optB88-vdW//rev-vdW-DF2 run on reaction IrCp(CO)2* + O* → Ir(CO)2* + cyclo[CH(O)CHCHCHCH]* on Ir(111) (remark: this method puts whole depositions too far uphill) finished: ΔE of reaction with adsorbates at infinite separation = 0.17 eV
rev-vdW-DF2 run on SiCl₂OCH₃(ads) on NbSi₂(101̄2) with Si termination finished: shortest adsorbate-to-substrate O–Si bond distance = 1.81 Å, shortest adsorbate-to-substrate Si–Nb bond distance = 2.61 Å, shortest Si_ads–Si_surf distance = 2.68 Å, internal C-H bond length of the adsorbate = 1.10 Å, internal C-O bond length of the adsorbate = 1.46 Å, internal O-Si bond length of the adsorbate = 1.82 Å
r2SCAN with semicore states run on a-In–Ga–Zn–O with cation ratio In:Ga:Zn = 3:2:1, In atom (bonded to 6 O at 2.17 to 2.29 Å), defect-free, melt-quenched sample 1 (remark: such values missed their lab check, which had only other elements; a learned potential made the glass; the sign means little, as η is near 1) finished: ¹¹⁵In C_Q = 101 MHz
DFT-HSE06 run on Si-I, complex of a substitutional Zn dopant and a substitutional Sn dopant, charge -1, spin 1/2, about C3v symmetry, nucleus: Si with 4 Si at 2.35 to 2.36 Å, 5.99 Å from the atom with the most spin, mean of 3 alike (remark: the isotropic part lacks core polarization) finished: ²⁹Si A-tensor principal component of least magnitude = -6.51 MHz, median-magnitude eigenvalue of A(²⁹Si) = -6.84 MHz, ²⁹Si HF tensor principal value A_ii (largest in magnitude) = -11.9 MHz
DFT-HSE06 run on a regular Al-O bond near the interface of amorphous Al2O3 on amorphous InGaZn4O7, 2.9 Å into the amorphous Al2O3 from interface 1, total charge 0, reaction: Al-O + H2 → Al-H + H-O (remark: one path at one site in one model; not checked against measurements) finished: activation energy of the reverse reaction = 0.19 eV
r2SCAN-D4//ωB97X-D3(BJ) run on the gas-phase dissociative electron attachment e⁻ + HfHCl3 → HfHCl2⁻ + Cl (remark: not checked against measurements) finished: thermochemical threshold at 0 K = 4.38 eV
B3LYP-D4/C-PCM with 12 explicit outer waters run on [Sb(C₆H₆O₇)(OH)(H₂O)] in water, square pyramidal, singlet, ligand bound by 1 alcohol O and 2 carboxyl O, protonated at carboxyl O ×2; ligand, in any protonation state: citrate finished: mean bond length from Sb to the ligand's alcohol O = 2.029 Å, mean antimony–carboxyl oxygen bond length = 2.500 Å, average Sb–O(hydroxide) bond length = 2.038 Å, mean Sb–O(H2O) bond length = 2.466 Å, number of H-bonds donated to outer-shell waters = 3, number of HOH···solute hydrogen bonds from the outer waters = 8
B2GP-PLYP-D3(BJ)//ωB97X-D3(BJ) run on gas-phase dissociation In(NMe2)3 → In(NMe2)2 + NMe2 (remark: not checked against measurements) finished: bond strength (BDE, 0 K) = 2.34 eV
scalar-relativistic CCSD(T) run on Co + Zn system (two neutral atoms in free space), lowest-energy electronic solution found, vs. two non-interacting atoms (remark: not checked against measurements) finished: E_int at R = 1.4 Å = 15.15 eV, E_int at R = 1.5 Å = 9.777 eV, E_int at R = 1.6 Å = 6.283 eV, E_int at R = 1.8 Å = 2.501 eV, E_int at R = 2 Å = 0.928 eV, E_int at R = 2.2 Å = 0.349 eV
B2GP-PLYP-D3(BJ)//ωB97X-D3(BJ) run on the gas-phase ion-pair formation e⁻ + iPr-fmd → (CH3)2CHNCHNC(CH3)2⁺ + H⁻ + e⁻, parent molecule: the neutral radical of the N,N'-diisopropylformamidinato ligand (remark: not checked against measurements) finished: thermochemical threshold at 0 K = 8.92 eV
r2SCAN with semicore states run on low-density amorphous structure of InGaZnO₄ at 5.24 grams per cubic centimetre, In atom (bonded to 5 O at 2.04 to 2.34 Å), defect-free, melt-quenched sample 8 (remark: such values missed their lab check, which had only other elements; a learned potential made the glass) finished: ¹¹⁵In C_Q = -360 MHz
DFT-HSE06 run on TaTe₄ (P4/mcc, tetragonal), at the r2SCAN equilibrium geometry (remark: without dispersion, so weakly bound layers or chains may lie too far apart) finished: mean Fermi velocity v_F = 5.93 ×10⁵ m/s
ωB97M-V//ωB97X-D3(BJ) run on the gas-phase dissociative ionization e⁻ + In(iPr)3 → In(iPr)2⁺ + iPr + 2 e⁻ (remark: not checked against measurements) finished: thermochemical threshold at 0 K = 7.81 eV
r2SCAN + T-matrix and Boltzmann transport run on zinc-blende BP (F-43m), interstitial As, charge -1, no free-carrier scattering, 1e20 defects/cm³ (remark: this method missed its lab check on dopants that give free carriers) finished: average inverse relaxation time for phonon-defect scattering at 1.5 THz = 0.36 ns⁻¹, average inverse relaxation time for phonon-defect scattering at 2 THz = 1.4 ns⁻¹, average inverse relaxation time for phonon-defect scattering at 3 THz = 14 ns⁻¹, average inverse relaxation time for phonon-defect scattering at 4 THz = 290 ns⁻¹, average inverse relaxation time for phonon-defect scattering at 6 THz = 170 ns⁻¹, average inverse relaxation time for phonon-defect scattering at 8 THz = 160 ns⁻¹
DFT-r2SCAN run on amorphous InGaO_x (In/Ga = 3/1), Ga atom (with a share of the trapped electrons; neighbours O at 1.86, 1.88 and 1.89 Å; nearest metal In at 2.74 Å; 1.31 Å from the defect) at an O vacancy holding one H (charge -1; as H on metal; the missing O was bonded to 3 In and 1 Ga; nearest metals Ga at 1.3 Å, In at 1.7 Å, In at 2.6 Å, In at 2.6 Å and In at 3.7 Å) (remark: not checked against measurements; a learned potential made the glass; metals trap two of the electrons, and in HSE06 such forms are almost never as stable as charge +1; without the cell's charged background, about 0.2 eV higher per unit of positive charge; with the core hole its sign may differ) finished: initial-state contribution to the Ga 1s binding energy shift from the average over Ga atoms in the defect-free film = 0.51 eV, Ga 1s BE shift (initial state only, same atom, defective minus pristine) = 0.41 eV
r2SCAN+rVV10 run on polar orthorhombic (Pca21) ZrO2, (111) film at -3% biaxial strain finished: average Bader charge of Zr = 2.68 e, average Bader charge of O = -1.34 e